Simulation summary

M11-L run on ZnRa2SO6 (Fm-3m, #225) finished: DOS within ~0.2 eV of EF = 0.370 states/eV per atom
PET-MAD-S 1.6+D3(BJ) (machine-learned potential) run on K2CdThTe3S (Pm) finished: G_Hill = 14.44 GPa, Young's modulus (Voigt–Reuss–Hill average) = 35.88 GPa, highest phonon frequency at q = 0 for the cell used in the calculation = 368.9 1/cm, isotropic Poisson ratio (VRH) = 0.242, aggregate compressional wave velocity VP = 2.915 km s⁻¹, aggregate shear-wave velocity VS = 1.700 km s⁻¹
DFT (PBEsol) run on Pd4Ta (I4/m, #87) finished: atomic volume = 14.9 A^3/atom
DFT (PBEsol) run on GaLa2Si2 (P4/mbm, #127), using the Y2GaSi2 cell parameters finished: bulk resistivity at room temperature = 50.1 micro-ohm cm
HSEsol run on CsAuS3 (C2/c) finished: calculated energy band gap = 2.89 eV
rVV10 run on SnTe (Pnma), at 3 GPa finished: calculated energy band gap = 0.00 eV; vs measured: SnTe (Fm-3m) at ambient pressure: band gap 0.18 eV
DFT-LDA run on Li3H3I2ClBr3 (Cm, #8) finished: average electron effective mass = 0.36 m_e
PET-OMAD-S (machine-learned potential) run on WNbTa2Se6 (R3, #146) (remark: doubtful: the cell is unstable against strain in DFT) finished: G_Hill = 61.15 GPa, Young's modulus (Voigt–Reuss–Hill average) = 157.1 GPa, elastic tensor component C11 = 158.5 GPa, elastic tensor component C12 = 80.57 GPa, elastic tensor component C13 = 103.9 GPa, elastic tensor component C33 = 233.4 GPa